Computed values

Sr3Al2As3P in C2, No. 5
functional: r2SCAN+rVV10
calculated density: 4.04 g/cm3
ΔE vs. competing phases: -7 meV per atom
atomisation energy per atom: 4.08 eV/atom

SiO2 in Ama2, No. 40
functional: r2SCAN
calculated density: 2.20 g/cm3
ΔE vs. competing phases: 7 meV per atom
atomisation energy per atom: 6.46 eV/atom
experiment: SiO2 (amorphous, fused quartz glass): density = 2.2 g/cm³ (293 K); SiO2 (phase not stated): cohesive energy = 1864.9 kJ/mol (298 K)

Li2BeCl4 in I-4, No. 82
functional: PBE
calculated density: 1.81 g/cm3
ΔE vs. competing phases: 16 meV per atom
atomisation energy per atom: 3.50 eV/atom

K2Cr3SbO8 in P21/c
functional: r2SCAN+U
calculated density: 4.07 g/cm3
ΔE vs. competing phases: 7 meV per atom